monoclinic HfTiPd4O12 in C2/m, #12 / HSE06 / average volume per atom: 10.6 Å^3/atom
trigonal V3Mo2Cr4 in P-3m1, #164 / r2SCAN / average volume per atom: 12.9 Å^3/atom
trigonal Mg2CdHgSe4 in P3m1, #156 / HSE06 / average volume per atom: 27.8 Å^3/atom
trigonal Tl7InTe4 in P3m1, #156 / PET-OMAD-S (machine-learned potential) / average volume per atom: 33.0 Å^3/atom